First-principles data

compound	case	functional	remark	average Bader charge of the cations in cation plane 1 [e]	average Bader charge of the cations in cation plane 2 [e]	average Bader charge of the cations in cation plane 3 [e]	average Bader charge of the cations in cation plane 4 [e]	average Bader charge of the cations in cation plane 5 [e]	average Bader charge of the cations in cation plane 6 [e]
MFM capacitor at 0 V (ferroelectric: Pca21 Hf0.5Zr0.5O2 (111), both electrodes: Rh (111))	6 cation planes thick, ordered alloy, fcc Rh strained to fit the film, abrupt single-domain model, polarization counted from cubic fluorite, with 1/2 H added for each outermost cation at its top interface, polarized toward the top interface, planes counted from the interface that the polarization points away from	r2SCAN+rVV10	not checked against measurements	2.59	2.67	2.67	2.67	2.67	2.55
MFM capacitor at 0 V (ferroelectric: Pca21 Hf0.5Zr0.5O2 (111), both electrodes: Ir (111))	6 cation planes thick, ordered alloy, fcc Ir strained to fit the film, abrupt single-domain model, polarization counted from cubic fluorite, with 1/2 O removed and 1/2 N added for each outermost cation at its top interface, polarized toward the top interface, planes counted from the interface that the polarization points away from	r2SCAN+rVV10	not checked against measurements	2.60	2.67	2.67	2.67	2.67	2.50
a shorted capacitor of wurtzite Al0.86B0.14N (0001) between Rh(111) electrodes	8 cation planes thick, ordered alloy with zigzag chains of the rarer cation, fcc Rh strained to fit the film, abrupt single-domain model, planes counted from the interface that the polarization points away from	r2SCAN+rVV10	not checked against measurements	2.36	2.36	2.36	2.36	2.36	2.36
MoSi2(001)/Pca2_1-HfO2(001)/MoSi2(001) junction in short circuit with Si termination of both electrodes	8 cation planes thick, tetragonal MoSi2 strained to fit the film, abrupt single-domain model, polarization counted from cubic fluorite, polarized from bottom to top, with one O moved from the film's outermost layer into the electrode at the top interface, one per 52 Å², neutral cell, planes counted from the interface that the polarization points away from	r2SCAN+rVV10	not checked against measurements	2.53	2.66	2.66	2.66	2.66	2.66